Ni6In2C (space group Fm-3m) / r2SCAN+rVV10 / density of states within about 0.4 eV of the Fermi level: 0.505 states/eV per atom